First-principles data

Within PBEsol ΔSCF on r²SCAN+rVV10 geometries, a Cl atom (bonded to Si, and to Ru of the surface) of intact adsorbed SiMe3Cl on Ru(0001), with a quarter layer of O in hcp hollows (2×2) (coverage 0.99 per nm²) (remark: its lab check passed, but had no case like this; at best metastable, as a reacted form is lower) is found to have an EB(Cl 2p3/2) (EF = 0, calibrated to one experimental line) of 199.53 eV.

The reaction Si3H8(g) + H* → SiH3* + Si2H6(g) (exchange with a surface group; the molecule's Si atom gives one of its own H atoms to the leaving group, and takes the surface's) at a surface Si atom on hydrogen-covered silicon (001)-2×1 surface with a single subsurface germanium atom immediately under the reacting site (2.36 nm² surface cell) was studied in transition-state theory on ωB97M-V//r²SCAN+rVV10 (remark: not checked against measurements; a higher saddle may lie on the way; a lower path may exist), where its lg(r/s⁻¹) per free surface site, gas → TS, 1 Torr, 400 °C equals -9.3, its lg(r/s⁻¹) per free surface site, gas → TS, 1 Torr, 600 °C equals -6.9, its lg(r/s⁻¹) per free surface site, gas → TS, 1 Torr, 800 °C equals -5.3, its lg(r/s⁻¹) per free surface site, gas → TS, 1 Torr, 1000 °C equals -4.2, its log10(k/s⁻¹) from the adsorbed state at 400 °C equals -1.6 and its log10(k/s⁻¹) from the adsorbed state at 600 °C equals 1.6.

Within ωB97M-V//ωB97X-D3(BJ), gaseous GaCl(NHtBu) (name: (tert-butylamido)chlorogallium) (remark: not checked against measurements) is found to have an electron affinity E(optimized neutral) − E(optimized anion) of 2.37 eV.

A Si antisite on the C site (SiC) in 4H-SiC (4H polytype, charge +1, spin 1/2, on the quasi-cubic site of C, about C1 symmetry, nucleus: Si with 4 Si at 2.16 to 2.22 Å, part of the defect and with the most spin) was studied in DD-PBE0 on HSE06 geometries, where its Voronoi atomic spin population ρ equals 0.233 electrons.

The reaction Ti-O + H2 → Ti-H + H-O of one molecule with one Ti-O bond in vitreous TiO₂ (one bond selected for low ETS, r = 1.87 Å, CN(attacked Ti) = 5 O, CN(leaving O) = 3 Ti, θ(Ti–O–Ti) = 101° and 124° relative to the bond) was studied in rev-vdW-DF2 on r²SCAN+rVV10 geometries (remark: barely checked against measurements; a learned potential made the glass; other bonds change too; probably about 0.2 eV too low, to judge by coupled cluster on molecules; the search is unsure in glasses with a metal; reducing the cations instead may be far more favourable; includes the molecule's move from another atom, where it may react more easily; the attacked bond doesn't fully break), where its ΔE‡ relative to the molecule's lowest minimum beside the bond equals 0.43 eV.

Within PBE0-D3(BJ)//ωB97X-D3(BJ), the gas-phase dissociation ZnBrI → ZnBr + I (remark: not checked against measurements) is found to have a ΔE_diss(0 K) of 3.20 eV.

Interstitial Hf in monoclinic HfO2 (space group P21/c) (charge +3, spin 1/2, about C1 symmetry, nucleus: O with 3 Hf at 2.00 to 2.08 Å, 3.98 Å from the atom with the most spin) was studied in r²SCAN on HSE06 geometries, where its e²qQ/h for ¹⁷O equals -1.12 MHz and its Voronoi atomic spin population ρ equals 0.019 electrons.

SiFI₂_ads → SiFI_ads + I_ads on silicon-terminated NbSi₂(10-12) was studied in r²SCAN+rVV10//rev-vdW-DF2 (remark: not checked against measurements), where its energy of reaction with all species adsorbed separately equals -0.56 eV.

a P4mm PbTiO₃(001) ferroelectric capacitor with SrO-terminated SrRuO₃(001) top and bottom electrodes in short circuit (single-domain TiO₂-terminated slab at -2% biaxial misfit strain, 17 cation layers thick, cubic perovskite SrRuO₃ constrained to the slab's in-plane lattice, abrupt contacts) was studied in r²SCAN+rVV10 (remark: not checked against measurements; sensitive to spin; carriers spilled into the film in r2SCAN+rVV10, so barriers and fields reflect a pinned band edge, not the interface), where its Ez in the film (+z along the out-of-plane polarization) equals -7.0 MV/cm.

an unsupported (001) nanosheet comprising 4 cationic layers of t-Hf₀.₅Zr₀.₅O₂ (P42/nmc) (indexed using lattice parameters 3.6, 3.6 and 5.2 Å, alternating planes of hafnium and zirconium, uptake of 2 H₂O per 26 Å² cell on each face) was studied in one-shot HSE06 on r²SCAN+rVV10 orbitals and geometries (remark: the same calculation in r2SCAN+rVV10 missed its lab check; it may have no barrier to the lower form; only metastable), where its surface energy (mean of both faces, relative to the crystal and free H2O at 0 K) equals 0.13 J/m² and its ΔE_ads per H₂O vs. the bare slab (exothermic if negative) equals -0.924 eV.

Within B2GP-PLYP-D3(BJ)//ωB97X-D3(BJ), the gas-phase dissociative ionization e⁻ + AlCl(NMe3) → AlCl⁺ + NMe3 + 2 e⁻ (remark: not checked against measurements) is found to have a thermodynamic threshold (T = 0 K) of 9.77 eV.

Nb on Si's site in diamond cubic Si (space group Fd-3m) (charge -1, 2 unpaired electrons, no free-carrier scattering, 1e20 defects/cm³) was studied in r²SCAN + T-matrix and Boltzmann transport (remark: this method missed its lab check on dopants that give free carriers; leaves out scattering by the defect's spin or reorientation), where its average phonon-defect relaxation rate 1/τ at 1 THz, force-constant change only equals 0.19 ns⁻¹, its average phonon-defect relaxation rate 1/τ at 1.5 THz, force-constant change only equals 1.1 ns⁻¹, its average phonon-defect relaxation rate 1/τ at 2 THz, force-constant change only equals 3.9 ns⁻¹, its average phonon-defect relaxation rate 1/τ at 3 THz, force-constant change only equals 62 ns⁻¹, its average phonon-defect relaxation rate 1/τ at 4 THz, force-constant change only equals 220 ns⁻¹ and its average phonon-defect relaxation rate 1/τ at 6 THz, force-constant change only equals 110 ns⁻¹.

Within HISS, F on O's site in amorphous InGaZnO4 (cooled at 3 K/ps) (at an O site originally bonded to Ga at 1.84 Å, Ga at 1.86 Å, In at 2.20 Å) (remark: a learned potential made the glass; not checked against measurements; one site in one model) is found to have a transition level (+/-) below Ec of -0.33 eV.

the electron-attachment-induced cleavage of vapor-phase SnFBr₃ into neutral SnFBr₂ and the atomic bromine anion was studied in PBE0-D3(BJ)//ωB97X-D3(BJ) (remark: not checked against measurements), where its thermodynamic threshold (T = 0 K) equals -0.32 eV.

Within r²SCAN+rVV10, a Sn atom (in C2H6NSn; bonded to N, and to Si of the surface) of reacted Sn(NMe2)4 (split into C2H6NSn (on Si and Ti), 2 × C2H6N (on Ti) and C2H6N (on Si)) on bare C54-TiSi2(001) (coverage 0.64 per nm²) (remark: the thin slab distorts; the surface is metastable, as it has a lower form; other products may be lower) is found to have a length of the Sn–N bond of 2.14 Å, a Sn–Si bond length to the surface of 2.74 Å and a vertical distance above the highest heavy atom of the adsorbate-free surface of 2.4 Å.

a single Pt atom on free-standing graphene with a V_C monovacancy, 6% biaxial tensile strain was studied in r²SCAN+rVV10 (remark: not checked against measurements; leaving the opening costs more), where its through-plane migration barrier across the sheet from the landing site equals 0.94 eV.

Within RPBE + Boltzmann transport with electron-phonon scattering, Heusler ScPd₂Sn (space group Fm-3m) (remark: the same calculation in r2SCAN missed its lab check) is found to have a ρph(295 K) of 45.8 μΩ cm and an EMFP at 295 K (ρλ product / phonon-limited resistivity) of 3.08 nm.

Within HSE06 on r²SCAN geometries, an O atom (bonded to 1 In and 3 Zn; 3.92 Å from the defect) at an O vacancy holding one H (charge -1; as H on metal; the missing O was bonded to 3 In and 1 Zn; nearest metals In at 1.7 Å, In at 2.3 Å, In at 2.5 Å, In at 2.5 Å and Zn at 3.5 Å) in amorphous InZnO_x (In/Zn = 1/1) (remark: such values missed their lab check; a learned potential made the glass; it may ionize in a larger cell; metals trap two of the electrons, and in HSE06 such forms are almost never as stable as charge +1; the sign means little, as η is near 1) is found to have a C_Q (e²qQ/h) of ¹⁷O of -2.58 MHz.

Within optB88-vdW//r²SCAN+rVV10, triethylaluminium adsorbed on a full inhibitor layer of butanethiol (bound by BuSH → C4H9S* + ½ H2; 5.9 per nm²) on bare Mo(110) slab (1.54 nm² supercell) (remark: not checked against measurements) is found to have a molecular adsorption energy (negative if bound) of -0.72 eV.

the gas-phase insertion reaction of SiH₂ with Ti(CH₃)Cl₃ giving Ti(SiH₂CH₃)Cl₃ was studied in PW6B95-D3(BJ)//ωB97X-D3(BJ) (remark: the same calculation in ωB97M-V missed its lab check on transition metals' reaction enthalpies), where its ΔH_rxn at 298 K equals -234.1 kJ/mol.

sulfur at the coincidence interface joining Ru(0001) to β-Si₃N₄(0001) (most compressed Ru site substituted (one solute per 1.58 nm²), 25:3 commensurate cells, misorientation 30°, Si₃N₄ strains 2.6% and 2.6%) was studied in DFT (r2SCAN) (remark: not checked against measurements; an idealized interface, with no sites tried inside the Si3N4), where its E_seg relative to a substitutional site in bulk Ru (negative if bound) equals -0.72 eV.

Within ωB97X-D3(BJ), gaseous MoHF5 (name: pentafluorohydridomolybdenum) is found to have a Hirshfeld partial charge on molybdenum of 1.06 e, a Hirshfeld partial charge on hydrogen of -0.03 e and a Hirshfeld charge on each F atom of -0.21 e.

Within HSE06-D3(BJ)//r²SCAN+rVV10, the reaction O-[C4H12NSi]* + MoO2Cl2 → O-MoOCl2(O[C4H12NSi])* at a full inhibitor layer of bis(dimethylamino)dimethylsilane (bound by SiMe2(NMe2)2 + H* → SiC4H12N* + C2H7N; 2.1 per nm²), less one molecule per cell, on a-SiO₂ slab with 4.1 surface OH per nm² (1.45 nm² supercell) (remark: not checked against measurements; from a constrained structure, not a true saddle; one patch of a glass that a learned potential made; the reference layer relaxed to a lower form; the slab has a lower form) is found to have an energy of the transition state with respect to the separated reactants of 0.98 eV and an activation energy from the adsorbed state of 1.69 eV.

Within r²SCAN+rVV10 with spin–orbit coupling, a vacancy of Hf beside a vacancy of S in free-standing monolayer 1T-HfS2 (remark: one charge is never the lowest in HSE06 (negative U); such values missed their lab check) is found to have a double donor level (2+/+) above Ev of 0.41 eV, a double donor level (2+/+) below Ec of 1.15 eV, an ε(+2/+1) vs. vacuum of -6.23 eV, a donor level (+/0) above Ev of -0.18 eV, a donor ionization energy (+/0) of 1.74 eV and an ε(+1/0) vs. vacuum of -6.82 eV.